A pair made of a B-for-Ga substitution and a Ga vacancy defect in cubic GaAs (charge -2, spin 1/2, about Cs symmetry) was studied in hybrid DFT (HSE06), where its net spin on all the As atoms equals 0.88 electrons, its net spin on all the B atoms equals 0.01 electrons and its net spin on all the Ga atoms equals 0.11 electrons.